{"formula": "SrEuIr4Ge4", "sg": "Cmmm, no. 65", "xc": "DFT-HSE06", "mean density of states in a window of roughly ±0.4 eV centred on EF [states/eV per atom]": 0.231, "spin polarization P close to the Fermi level [%]": 7.83, "max. atomic spin moment ms [Bohr magnetons]": 6.942}